First-principles data

## TiMo [Pmmn], (100) surface, 11.1 Å film
PET-OMat-S (machine-learned potential) results
surface energy γ: 2.04 J/m²

## orthorhombic NbVSi [Pnma, orthorhombic], (0 0 1)-oriented surface, 15.7 Å thick
N12 results
remark: doubtful: it includes the strain energy of another functional's geometry
surface energy γ: 3.19 J/m²

## tetragonal Ni7GaP2 [I4/mmm, tetragonal], (1 0 0)-oriented surface, 3.6 Å thick
HSE06 results
remark: doubtful: it includes the strain energy of another functional's geometry
surface energy γ: 1.73 J/m²

## trigonal In3GaAs4 [P3m1, trigonal], (11-20)-oriented surface, 8.4 Å thick
r²SCAN results
surface energy γ: 0.48 J/m²

## tetragonal Mg2ZnN2 [I4/mmm, tetragonal], (1 1 0)-oriented surface, 13.3 Å thick
PET-OMat-S+D3(BJ) (machine-learned potential) results
surface energy γ: 0.99 J/m²

## BeZn3Se4 [I-42m], (100) surface, 13.8 Å film
r²SCAN results
surface energy γ: 1.17 J/m²

## orthorhombic La4RuIr [Cmmm, orthorhombic], (1 0 0)-oriented surface, 9.4 Å thick
PBEsol results
surface energy γ: 0.77 J/m²

## wolframite-type gallium orthotantalate [P2/c, monoclinic], (0 0 1)-oriented surface, 12.4 Å thick
HSE06 results
surface energy γ: 1.47 J/m²

## tetragonal Ti3AuAl2 [P4/mmm, tetragonal], (1 1 0)-oriented surface, 6.0 Å thick
vdW-DF3-opt1 results
remark: doubtful: it includes the strain energy of another functional's geometry
surface energy γ: 1.91 J/m²

## Ni2PtF8 [C2/m], (110) surface, 10.8 Å film
r²SCAN+rVV10 results
remark: not the ground state; doubtful: it includes the strain energy of another functional's geometry
surface energy γ: 1.23 J/m²

## tetragonal LaPdAuSn2 [P4/nmm, tetragonal], (1 0 0)-oriented surface, 6.9 Å thick
PBEsol results
surface energy γ: 1.08 J/m²

## MgZrN2 [I41/amd], (110) surface, 7.9 Å film
LDA results
remark: doubtful: it includes the strain energy of another functional's geometry
surface energy γ: 2.91 J/m²

## orthorhombic Ti3Pt3Ge2Si [Imm2, orthorhombic], (1 0 0)-oriented surface, 8.3 Å thick
WC results
remark: doubtful: it includes the strain energy of another functional's geometry
surface energy γ: 2.27 J/m²

## orthorhombic Ba3Sr2Ca [Cmmm, orthorhombic], (1 0 0)-oriented surface, 9.9 Å thick
PET-OMAD-S (machine-learned potential) results
surface energy γ: 0.25 J/m²

## trigonal RuCu2Al6 [P-3m1, trigonal], (10-10)-oriented surface, 10.5 Å thick
optB88-vdW results
remark: doubtful: it includes the strain energy of another functional's geometry
surface energy γ: 1.55 J/m²

## monoclinic Sc4TiO4Se4 [C2/m, monoclinic], (1 0 0)-oriented surface, 13.1 Å thick
HSE12s results
remark: doubtful: it includes the strain energy of another functional's geometry
surface energy γ: 0.94 J/m²

## rhombohedral MgCo4Ga3 [R-3m, rhombohedral], (11-20)-oriented surface, 4.0 Å thick
HSE06 results
remark: doubtful: it includes the strain energy of another functional's geometry
surface energy γ: 0.68 J/m²

## orthorhombic Zr3RuO [Cmcm, orthorhombic], (1 1 0)-oriented surface, 12.6 Å thick
PBEsol results
surface energy γ: 2.04 J/m²

## orthorhombic RbAuSe [Cmcm, orthorhombic], (1 0 0)-oriented surface, 10.1 Å thick
PET-MAD-S 1.6 (machine-learned potential) results
surface energy γ: 0.21 J/m²

## BaCaLa [P4/nmm], (100) surface, 9.8 Å film
r²SCAN results
surface energy γ: 0.54 J/m²

## orthorhombic zinc telluride (ZnTe) [Pmmn, orthorhombic], (0 1 0)-oriented surface, 6.6 Å thick
bond-order (force field) results
surface energy γ: 0.38 J/m²
lab value: ZnTe (F-43m): surface energy = 0.56 J/m² ((110) face, fracture energy, fracture experiments)

## monoclinic barium titanium oxide (BaTiO3) [C2/c, monoclinic], (0 1 0)-oriented surface, 10.8 Å thick
r²SCAN results
surface energy γ: 0.60 J/m²

## TaNb2Ge6 [C222], (001) surface, 20.2 Å film
rev-vdW-DF2 results
remark: doubtful: it includes the strain energy of another functional's geometry
surface energy γ: 1.84 J/m²

## orthorhombic Sb4Se3Te3 [Immm, orthorhombic], (0 1 0)-oriented surface, 6.0 Å thick
SevenNet-l3i5 (machine-learned potential) results
surface energy γ: 0.09 J/m²